Calculated properties

Within PBE0-D3(BJ)/SMD//B3LYP-D4 with no outer waters, the aqueous equilibrium [Zr(OH)4(H2O)2] + C4H6O5 ⇌ [Zr(C4H4O5)(OH)2(H2O)2] + 2 H2O (ligand, in any protonation state: L-malate) (remark: not checked against measurements, and ωB97M-V/SMD's mean absolute error on binding constants is 9.3 log units) is found to have a log K at 25 °C of 9.9. [Hf(OH)₄(H₂O)₂](aq) + C₆H₁₅NO₃ ⇌ [Hf(C₆H₁₂NO₃)(OH)(H₂O)₂](aq) + 3 H₂O (ligand, in any protonation state: triethanolamine) was studied in LC-ωPBE-D3(BJ)/SMD//B3LYP-D4 with no outer waters (remark: not checked against measurements, and ωB97M-V/SMD's mean absolute error on binding constants is 9.3 log units), where its log K at 25 °C equals 10.0. Within ωB97M-V/SMD//B3LYP-D4 with 12 explicit outer waters plus a DLPNO-CCSD(T) correction found without them, the aqueous ligand substitution [TaF(OH)₅]⁻ + HF → [TaOF₂(OH)₂(H₂O)]⁻ + H₂O (remark: not checked against measurements, and ωB97M-V/SMD's mean absolute error on binding constants is 2.5 log units) is found to have a log K at 25 °C of 12.4. Within ωB97M-V/SMD//B3LYP-D4 with 12 explicit outer waters, the aqueous equilibrium [MoO3(OH)]⁻ + C7H6O3 ⇌ [MoO2(C7H4O3)(OH)(H2O)]⁻ (ligand, in any protonation state: salicylate) (remark: not checked against measurements, and ωB97M-V/SMD's mean absolute error on binding constants is 2.5 log units) is found to have a log K at 25 °C of 0.4 and a standard free energy of reaction (ΔG°_r, 25 °C) of -2.4 kJ mol⁻¹. Within ωB97M-V/SMD//B3LYP-D4 with 12 explicit outer waters plus a DLPNO-CCSD(T) correction found without them, the aqueous equilibrium [TiO(H2O)5]²⁺ + C6H6O3 ⇌ [Ti(C6H5O3)(OH)(H2O)3]²⁺ + 2 H2O (ligand, in any protonation state: maltolate) (remark: not checked against measurements, and ωB97M-V/SMD's mean absolute error on binding constants is 2.5 log units) is found to have a log K at 25 °C of -1.6. the aqueous equilibrium [WO₃(OH)]⁻ + C₉H₇NO ⇌ [WO₂(C₉H₆NO)(OH)₂]⁻ (ligand, in any protonation state: 8-hydroxyquinolinate) was studied in PBE0-D3(BJ)/SMD//B3LYP-D4 with no outer waters (remark: not checked against measurements, and ωB97M-V/SMD's mean absolute error on binding constants is 9.3 log units), where its log K at 25 °C equals 2.2.